Computed values

PBE0-D3(BJ) run on gaseous Be(NEtMe)2 finished: d(Be-N), centre to ligand = 1.511 Å, intrinsic atomic orbital partial charge on the central beryllium = 1.55 e, Q_Bader of the central Be = 1.69 e